{"formula": "Ca₆Pd₅Ag", "sg": "Cmmm", "case": "neutral calcium vacancy defect (next to 2 Ag, 6 Ca and 6 Pd), 36-atom supercell", "xc": "GGA-PBEsol", "density of states within about 0.4 eV of the Fermi level [states/eV per atom]": 0.380}